formula, space group, case, method, computed VBM–CBM gap [eV]
KBiTe2, R-3m, "(10-10) surface, 5.2 Å film", DFT (PBEsol), 0.00
Br1 Cl3 Cs4, I4/mmm, "(100)-oriented surface, 3.5 Å film", HLE17, 5.25